Computed values

When Cu3HgMnSbO6 (space group C2) is calculated with r2SCANh, the calculated least direct gap is 1.11 eV, the density is 6.77 g/cm³ and the energy above competing phases is 115 meV/atom. When Ba$_3$CeNi$_2$O$_9$ (space group P6$_3$/mmc, hexagonal) is calculated with hybrid DFT (HSE06), the calculated least direct gap is 3.15 eV, the density is 6.63 g/cm³ and the energy above competing phases is 25 meV/atom. We ran r2SCAN+U on Cs$_2$Cu$_3$SbF$_{11}$ (space group Pm, monoclinic) and found that its calculated least direct gap is 2.20 eV. When SrScRhS$_4$ (space group P2$_1$/m, monoclinic) is calculated with DFT (r2SCAN), the calculated least direct gap is 1.64 eV.